First-principles data

With r2SCAN meta-GGA, we obtain for Ti2FePt9 (P4/mmm) a maximum sphere-projected spin moment of 3.64 Bohr magnetons.
With r2SCAN+U, we obtain for CaCo(AsO4)F (C2/c) a maximum sphere-projected spin moment of 2.59 Bohr magnetons and a ΔE (lowest non-altermagnetic order minus lowest altermagnetic order) of -1.9 meV per magnetic atom.
Calculations on dicesium manganese tetrachloride (P21/m) with r2SCAN+U+rVV10 yield a maximum sphere-projected spin moment of 4.29 Bohr magnetons. Measurements on Cs2MnCl4 (α (low-temperature, K2NiF4 type), I4/mmm) find an ordered moment of 4.9 μB (for Mn, 4.2 K, neutron diffraction).
Calculations on Sc2FeGe2 (C2/m) with r2SCAN meta-GGA yield a maximum sphere-projected spin moment of 2.29 Bohr magnetons.